| Crystal | Space group | Method | Electron effective mass m* [m₀] |
|---|---|---|---|
| Ba3CdN2O | P4/mmm | DFT (r2SCAN) | 0.52 |